Computed values

When Al3FeSc3Si2 (space group No. 189) (spin polarisation off) is calculated with r²SCAN, the calculated Eg is 0.00 eV. When Ni9Fe3Na2As7 (space group No. 174) is calculated with r²SCAN, the calculated Eg is 0.00 eV. We ran HSEsol on AlMg2NaTe4 (space group No. 31) and found that its calculated Eg is 3.19 eV. When Th2Mn2Ge2C (space group P42/nmc) is calculated with r²SCAN, the calculated Eg is 0.00 eV. We ran DD-r²SCANH with spin-orbit coupling on Zr2NiS4 (space group No. 8) and found that its calculated Eg is 0.46 eV. We ran r²SCAN+U on monoclinic CoBa2Si2O7 and found that its calculated Eg is 3.94 eV. When LaSeS (space group No. 14) is calculated with GW (G₀W₀@r²SCAN), the calculated Eg is 0.51 eV. When Gd2ONF (space group No. 156) is calculated with r²SCAN, the calculated Eg is 3.18 eV. When YCmH3 (space group No. 227) is calculated with r²SCAN, the calculated Eg is 0.00 eV. We ran r²SCAN on MnCuRbF6 (space group No. 2) and found that its calculated Eg is 0.99 eV. We ran r²SCANh on ordered Mg0.75Zn0.25Se (space group No. 215) and found that its calculated Eg is 3.38 eV. We ran r²SCAN on Rh3MgH4 (space group No. 123) and found that its calculated Eg is 0.00 eV.